hybrid DFT (HSE06) run on tetragonal Heusler FeRh2Sn finished: calculated band-gap energy = 0.00 eV
rMGGAC run on CsBrF2 in P6_3/mmc finished: calculated band-gap energy = 4.18 eV
DD-PBE0 run on LuZnAsO in P4/nmm finished: calculated band-gap energy = 1.64 eV
hybrid DFT (HSE06) run on CdHgSe2 in Cm, biaxially strained by +0.75% in the (001) plane finished: calculated band-gap energy = 0.64 eV
hybrid DFT (HSE06) run on Sr2CaO3 in P-3m1 finished: calculated band-gap energy = 4.83 eV
hybrid DFT (HSE06) run on Y2S2Te in P-3m1 finished: calculated band-gap energy = 2.44 eV
r2SCAN+SOC run on BaAgAuS2 in Cmme finished: calculated band-gap energy = 1.01 eV
DFT (r2SCAN) run on AgCuCl6 in P312 finished: calculated band-gap energy = 0.00 eV